InGaZnO4 (amorphous, quench rate = 3 K/ps), O atom (neighbours Ga at 1.86 Å (which has 4 O), Ga at 1.98 Å (6 O), In at 2.19 Å (6 O); 2.5 Å from the defect) at interstitial H (charge -1; as H on metal; nearest metals In at 1.8 Å, Zn at 2.5 Å, Ga at 2.9 Å, In at 3.1 Å and Ga at 3.1 Å); HSE06 on r2SCAN geometries (remark: such values missed their lab check; a learned potential made the glass; usually not the lowest form at this charge; includes a lasting rearrangement of the glass); ¹⁷O quadrupole coupling constant (C_Q) 5.48 MHz; EFG asymmetry parameter η 0.40
aqueous-phase reaction TaO(OH)2-OTaO(OH)2 + H2C2O4 breaking the Ta-O bond (cluster model of Ta2O5), 3 further explicit waters, etchant at 1 mol/L, a path on which the metal first binds the new group; ωB97M-V/SMD//B3LYP-D4 (remark: this method missed its lab check; includes the metal's uptake of water; the metal may hold too few waters; forms with a further bridge, which can be much lower, were left out); ΔG of INT3 vs. separated reactants (bond intact, new ligand other than H2O on the metal, 25 °C) -128.5 kJ/mol; free energy of the Ta–O bond-breaking transition state TS4 relative to the isolated reactants at 25 °C -92.4 kJ/mol; ΔG(separated reactants → product complex) at 25 °C -119.3 kJ/mol
adsorbate-free Cu (111) facet, N atom (in C8H24N4Ta; bonded to 2 C and Ta; one of 4 alike) of the adsorbed product of the step Ta(NMe2)5 → Ta(NMe2)4* + NMe2*, coverage 1.14 per nm²; r2SCAN on r2SCAN+rVV10 geometries (remark: the product may have lower forms; the hole is probably overscreened in this small cell); Bader charge on core-ionised N, counting the hole's positive charge -1.21 e; adsorbate's uptake of Bader electrons in response to core ionisation (overstates the charge transfer) 0.71
interstitial O near the interface of amorphous ZrO2 on amorphous Al2O3, 0.2 Å into the amorphous Al2O3 from interface 2, bonded to 1 Al + 1 O + 2 Zr at charge 0, bonded to 2 Al + 1 Zr at charge -2; DFT (r2SCAN) (remark: one site in one model; the defect moves or rebonds away from this site; not converged with the cell's size; its depth differs with its charge; the same calculation in HSE06 missed its lab check); (0/-2) charge transition level above the a-ZrO2 VBM 1.24 eV
adsorbate-free Mo (110) facet, surface Mo atom (bonded to 10 Mo, and to N and C of the adsorbate; 0.1 Å above the adsorbate-free surface's top heavy atom) beside reacted SiH2(NEt2)2 (split into C8H21N2Si (on Mo) and H (on Mo)), coverage 0.65 per nm²; RPBE ΔSCF on r2SCAN+rVV10 geometries (remark: its lab check passed, but had no case like this; other products may be lower); Mo 3d5/2 BE (vs. E_F, one-point calibration to experiment) 227.88 eV; E_B(Mo 3d5/2) − E_B(substrate Mo 3d5/2) -0.01 eV
CH2CHCHC* → CHCHCHC* + H*, Al/Cu-terminated η2-CuAl(001), axes b < c < a; rev-vdW-DF2; d_TS(C-H), breaking bond 1.73 angstrom; modulus of the imaginary harmonic frequency of the transition structure on a rigid slab 858 cm^-1; net Bader charge of the adsorbate at the transition state -2.60 e; zero-point energy contribution to the forward activation barrier -0.16 eV
Si(100)-(2×1):Br with one Br on each dimer atom, etch step (*Si)2SiBr2 → the surface without it + SiBr2(g) (SiBr2 leaving; once the site has reacted with 1 Br2), 1.18 nm² cell; r2SCAN+rVV10 (remark: not checked against measurements; includes the strain of a crowded layer; one ligand starts as a bridge to another atom; other bonds change too); energy of reaction to the adsorbed products, desorption energy not included 0.38 eV
unsupported (101) nanosheet comprising 6 cationic layers of t-Hf0.5Zr0.5O2 (P42/nmc), indexed on a 3.6 × 3.6 × 5.2 Å cell, Hf and Zr in alternate planes, bare, doped with 1 Y for Hf and 1 interstitial H per 45 Å² cell, dopants in the second cation layer; r2SCAN+rVV10 (remark: this method missed its lab check; the doped film is only metastable; the doped film is only metastable with the dopants in the middle); energy of segregation from the film centre (negative if exothermic) -0.496 eV per Y
Si3N4/Si(111), N atom (bonded to 3 Si at 1.71 to 1.76 Å; 3.9 Å from the defect's centre; 4.3 Å into the amorphous Si3N4 from the interface) at an N vacancy (charge +1; 3.6 Å into the amorphous Si3N4 from the interface) in a stack; PBEsol ΔSCF on HSE06 geometries (remark: atoms' shifts narrowly missed their lab check; one small model of the interface; atoms move off their sites); N 1s BE shift vs. the same atom without the defect 0.81 eV; contribution of initial-state effects to the nitrogen 1s XPS shift compared with the same atom without the defect 0.57 eV; final-state (screening) contribution to the N 1s binding energy shift relative to the same atom in the defect-free structure 0.24 eV
wurtzite ZnO (P63mc, No. 186), S–vacancy defect pair (S_O–Va_O), net spin 0 μB at charge +2 and 1 μB at charge +1, in a metastable form at charge +1; hybrid DFT (HSE06) (remark: one charge is never the lowest (negative U)); mass-weighted displacement ΔQ between charge states +2 and +1 6.70 amu^½ Å; maximum displacement of any atom between the q = +2 and q = +1 geometries 0.45 angstrom
HfZrO4 (Pc), Si on Hf's site next to Si on Hf's site, polar orthorhombic phase, Hf and Zr in alternate (001) planes, charge -1, spin 1/2, about C1 symmetry, nucleus: O with 2 Zr at 2.09 to 2.31 Å and 2 Hf at 2.18 to 2.27 Å, 3.91 Å from the atom with the most spin; hybrid DFT (HSE06) (remark: this charge is never the stable one); ¹⁷O isotropic hyperfine coupling constant -4.55 MHz; ¹⁷O dipolar hyperfine coupling T (A∥ = a_iso + 2T) -1.25 MHz; ¹⁷O nuclear quadrupole coupling e²Qq/h -1.15 MHz; EFG asymmetry parameter η 0.84; Voronoi spin population of the atom 0.018 electrons; N_s↑ − N_s↓ in the atom's PAW sphere 0.001 electrons
clean germanium (100) surface with p(2×2) dimer buckling, band of the umbrella of CH3 bonded to N (2 modes per cell) at the reacting site after the step SiMe3(NMe2) → SiMe3* + NMe2*, 1.3 nm² cell; r2SCAN+rVV10 (remark: the product may have lower forms); lowest harmonic frequency in the band 1417 cm^-1; harmonic wave number of the uppermost mode in the band 1442 cm^-1
the gas-phase ligand exchange SiBr4 + BCl3 → SiBr3Cl + BBrCl2; CCSD(T)//ωB97X-D3(BJ) (remark: not checked against measurements); enthalpy change from reactants to products at 298 K 4.3 kJ/mol
atomic Si adsorbed on Si-terminated IrSi(011) (axes b < a < c) precovered with 7.6 Si per nm², 1.57 nm² cell; rev-vdW-DF2; shortest Si(adsorbate)–Si(surface) bond length 2.37 angstrom
m-HfO2, Sr–H defect pair (Sr_Hf–H_i), charge 0, spin 1/2, about C1 symmetry, nucleus: Hf with 7 O at 2.02 to 2.44 Å, 2.03 Å from the atom with the most spin; r2SCAN on HSE06 geometries (remark: this charge is never the stable one; the isotropic part lacks core polarization); ¹⁷⁷Hf isotropic hyperfine parameter a_iso -21.3 MHz; axial part (A∥ − A_iso)/2 of the ¹⁷⁷Hf hyperfine tensor -0.82 MHz
monoclinic ZrO2, Ti–O defect pair (Ti_Zr–O_i), charge -1, spin 1/2, about C1 symmetry, nucleus: O with 1 O at 2.04 Å and 3 Zr at 2.09 to 2.22 Å, 2.04 Å from the atom with the most spin; hybrid DFT (HSE06) (remark: this charge is never the stable one); principal component of A(¹⁷O) with the smallest absolute value 12.3 MHz; principal component of A(¹⁷O) with the second-largest magnitude 13.0 MHz; principal component of A(¹⁷O) with the largest absolute value -185 MHz; core-polarization contribution to the ¹⁷O isotropic hyperfine coupling constant 57.4 MHz